DFT results

sodium yttrium sulfide (NaYS2) in R-3m, P at the S position (P_{S})
functional: r2SCAN
RT luminescence bandwidth: 0.40 eV
defect Huang-Rhys factor S: 17.8

Ca3Au2(01-12) slab in R-3
functional: PBE
specific surface energy: 0.64 J/m^2